{"compound": "monoclinic ordered HfSSe0.5Te0.5", "space_group": "Cm", "system": "ordered, space group Cm, 30% unlike pairs", "method": "r2SCAN+rVV10", "ρ [g/cm^3]": 6.803, "nearest-neighbor distance averaged over all atoms [Å]": 2.608, "lattice parameter along the a axis [Å]": 12.61, "lattice constant b [Å]": 7.282, "unit-cell parameter c [Å]": 7.945, "lattice angle β of the conventional cell [deg]": 122.8}
{"compound": "triclinic C16H12O2Se9", "space_group": "P-1", "method": "rVV10", "ρ [g/cm^3]": 2.896, "nearest-neighbor distance averaged over all atoms [Å]": 1.346, "lattice parameter along the a axis [Å]": 6.635, "lattice constant b [Å]": 10.36, "unit-cell parameter c [Å]": 16.75, "mean Se-site bond distance (CN = 2) [Å]": 1.945}
{"compound": "tetragonal MgIn2Se4", "space_group": "I-4", "method": "HSE06+D3", "ρ [g/cm^3]": 4.777, "nearest-neighbor distance averaged over all atoms [Å]": 2.580, "lattice parameter along the a axis [Å]": 5.847, "unit-cell parameter c [Å]": 11.59, "minimum pair distance r_min around In sites [Å]": 2.591}
{"compound": "monoclinic ordered SnS1.5Se0.5", "space_group": "Pm", "method": "r2SCAN+D3(BJ)", "ρ [g/cm^3]": 4.792, "nearest-neighbor distance averaged over all atoms [Å]": 2.593}
{"compound": "orthorhombic CrSI", "space_group": "Pmmn", "method": "rev-vdW-DF2", "ρ [g/cm^3]": 4.629, "nearest-neighbor distance averaged over all atoms [Å]": 2.489, "lattice parameter along the a axis [Å]": 3.680, "lattice constant b [Å]": 4.680, "unit-cell parameter c [Å]": 8.787, "mean I-site bond distance (CN = 2) [Å]": 2.702}
{"compound": "orthorhombic Hf2MoCoIr2Si3", "space_group": "Amm2", "method": "DFT (PBEsol)", "ρ [g/cm^3]": 12.49, "nearest-neighbor distance averaged over all atoms [Å]": 2.463, "lattice parameter along the a axis [Å]": 3.845, "lattice constant b [Å]": 10.64, "unit-cell parameter c [Å]": 6.376, "mean Hf-site bond distance (CN = 15) [Å]": 2.948}
{"compound": "CsCl-type RhFe", "method": "DFT (r2SCAN)", "ρ [g/cm^3]": 9.838, "nearest-neighbor distance averaged over all atoms [Å]": 2.591, "lattice parameter along the a axis [Å]": 2.992, "mean Fe-site bond distance (CN = 8) [Å]": 2.591, "observed": "a = 2.99 Å (CsCl-type, powder, 298 K, 52.0 at.% Rh, annealed, faint traces of fcc phase, X-ray diffraction)"}
{"compound": "cubic Sr2MnNbO6", "space_group": "Fm-3m", "method": "DFT (r2SCAN)", "ρ [g/cm^3]": 5.574, "nearest-neighbor distance averaged over all atoms [Å]": 2.143, "lattice parameter along the a axis [Å]": 7.934, "mean Mn-site bond distance (CN = 6) [Å]": 1.991}
{"compound": "rhombohedral YAlO3", "space_group": "R-3c", "method": "DFT (r2SCAN)", "ρ [g/cm^3]": 5.396, "nearest-neighbor distance averaged over all atoms [Å]": 1.959, "lattice parameter along the a axis [Å]": 5.259, "unit-cell parameter c [Å]": 12.63, "mean Y-site bond distance (CN = 6) [Å]": 2.435, "observed": "YAlO3 (perovskite, Pnma): density 5.35 g/cm³ (from unit-cell volume)"}
{"compound": "trigonal Ba2GaFe3O8", "space_group": "P3", "method": "hybrid DFT (HSE06)", "remark": "not the ground state", "ρ [g/cm^3]": 4.611, "nearest-neighbor distance averaged over all atoms [Å]": 1.991, "lattice parameter along the a axis [Å]": 5.406, "unit-cell parameter c [Å]": 9.105, "mean Fe-site bond distance (CN = 4) [Å]": 1.864}
{"compound": "orthorhombic RuCo5", "space_group": "Cmmm", "method": "DFT (r2SCAN)", "ρ [g/cm^3]": 9.499, "nearest-neighbor distance averaged over all atoms [Å]": 2.487, "lattice parameter along the a axis [Å]": 3.602, "lattice constant b [Å]": 10.72, "unit-cell parameter c [Å]": 3.585, "mean Ru-site bond distance (CN = 12) [Å]": 2.560}
{"compound": "β-Cr2P2O7", "method": "DFT (r2SCAN)", "ρ [g/cm^3]": 3.598, "nearest-neighbor distance averaged over all atoms [Å]": 1.611, "lattice parameter along the a axis [Å]": 7.016, "lattice constant b [Å]": 8.429, "unit-cell parameter c [Å]": 4.569, "lattice angle β of the conventional cell [deg]": 108.3}